Calculated properties

| compound | space group | system | functional | remark | result |
|---|---|---|---|---|---|
| AgTaS$_{3}$ | Cmcm | point defect Ta$_\text{Ag}^{0}$, 30-atom supercell | GGA-PBEsol | - | average outward movement of the atoms coordinating the defect site -0.187 angstrom; largest displacement of a host atom 0.600 angstrom |
| 4Ha-niobium diselenide | - | sheet, thickness of 4 layers | r2SCAN+D3(BJ) | doubtful: the k-mesh, or the interpolation on it, may be too coarse | cleaving energy 0.46 J/m² |
| ZrS2 | - | As substituting for S in a sheet, under +1% of biaxial strain in its plane, 12.5% As | HSE06 | - | calculated highest occupied to lowest unoccupied eigenvalue gap 0.000 eV |
| SnGeSb$_{2}$Te$_{5}$ (010) | Cm | 9.2 Å thick layer | GGA-PBEsol | - | surface energy 0.28 J/m² |